DFT results

DFT-r2SCAN run on diffusion of the pair of substitutional W and a vacancy on Si sites along the (113) twin boundary in C54 TiSi2, with a the shortest axis and c the longest (remark: not checked against measurements) finished: E_seg relative to the same defect in bulk TiSi2 (negative = bound) = -3.29 eV
DFT-HSE06 run on HfO2 (space group Pca21), Al on Hf's site next to F on O's site, charge +1, spin 1/2, on the O site with 3 Hf at a mean 2.10 Å, about C1 symmetry, nucleus: F with 2 Hf at 2.10 to 2.24 Å and 1 Al at 2.32 Å, part of the defect, 2.92 Å from the atom with the most spin (remark: a lower, rearranged state exists; the electron may be partly the host's own; in a test radical the isotropic part was over 25% off the all-electron value) finished: ¹⁹F isotropic hyperfine interaction A_iso = -8.50 MHz, ¹⁹F axial hyperfine parameter (A∥ − a_iso)/2 = 1.72 MHz
DFT-HSE06 run on monoclinic Ga2O3, pair made of calcium substituting for gallium and aluminum substituting for gallium, charge 0, spin 1/2, on the Ga site with 6 O at a mean 2.00 Å and the Ga site with 6 O at a mean 2.00 Å, about C1 symmetry, nucleus: Ga with 4 O at 1.81 to 1.92 Å, 1.92 Å from the atom with the most spin (remark: the isotropic part lacks core polarization) finished: ⁶⁹Ga isotropic hyperfine coupling = -70.0 MHz, dipolar hyperfine coupling T(⁶⁹Ga) (A∥ = A_iso + 2T) = 1.91 MHz
DFT-r2SCAN run on V_O–F complex near the o-Hf0.5Zr0.5O2(100)/a-SiO2 interface, 3.0 Å into the orthorhombic Hf0.5Zr0.5O2 from interface 1 (remark: one site in one model; a nearby site is lower; a lower state of another sort isn't counted; not checked against measurements) finished: reaction energy of passivation, atoms exchanged with F2 molecules (negative if exothermic), EF at gap center of orthorhombic Hf0.5Zr0.5O2 = -5.19 eV, passivation reaction energy (negative if exothermic) from HF, releasing 1/2 H2 (Fermi level at mid-gap of orthorhombic Hf0.5Zr0.5O2) = -2.38 eV